orthorhombic IrRh₃ (#65), Mössbauer hyperfine parameters of 193Ir by r2SCAN => chemical isomer shift of Ir relative to iridium metal 0.66 mm/s
trigonal Br₆HgNp₂ (#162) by HSE06 => theoretical band gap 3.1 eV
Ca2PaRh2 (C2/c) by r2SCAN => reflectance at 450 nm 46 %, reflectance at 550 nm 43 %, reflectance at 633 nm 50 %, reflectance at 650 nm 51 %
rhombohedral H₂PtRb₂ (#166) by r2SCAN+rVV10 => d_NN(Pt–H) 1.66 angstrom, d_NN(Rb–H) 2.81 angstrom
CsKCeS3 (C2/c) by r2SCAN+rVV10 => electric field gradient (EFG) V_zz at cesium nuclei 3.18 ×10²¹ V/m², electric field gradient asymmetry η at the cesium nucleus 0.79, Cs quadrupolar coupling magnitude 0.264 MHz, Cs NQR frequency ν_NQR (highest line) 0.053 MHz, electric field gradient (EFG) V_zz at potassium nuclei 1.47 ×10²¹ V/m², electric field gradient asymmetry η at the potassium nucleus 0.37
monoclinic Ca₂LaMoO₆ (#14) by r2SCAN+U => La quadrupolar coupling magnitude 67.8 MHz, La NQR frequency ν_NQR (highest line) 14.0 MHz, electric field gradient (EFG) V_zz at molybdenum nuclei 4.92 ×10²¹ V/m², electric field gradient asymmetry η at the molybdenum nucleus 0.77, Mo quadrupolar coupling magnitude 2.62 MHz, Mo NQR frequency ν_NQR (highest line) 0.719 MHz
Rb6Br5 (C2/m) by r2SCAN+rVV10 => average QTAIM atomic volume of Rb 33.3 Å³, average QTAIM atomic volume of Br 50.5 Å³
KH3Cl4 (R-3c) by r2SCAN + spin-orbit coupling => SOC-induced valence-band spin splitting 0.00 meV, linear-in-k valence-band spin-splitting parameter 0.00 eV Å, spin splitting of the conduction band 0.00 meV, spin-splitting strength α in the conduction band 0.00 eV Å
tetragonal SiTaTe (#129) by r2SCAN+rVV10 => ΔH_f -0.4 eV atom⁻¹
HfCuIn (Cmcm) by r2SCAN => V/N 18 Å^3/atom
trigonal Bi₃Br₇Se (#156) by r2SCAN+rVV10 => occupied Br 4p band centre relative to the VBM -1.69 eV
trigonal Ge₂Ir₂MgZn₃ (#156) by r2SCAN => DOS at E_F 0.17 per eV per atom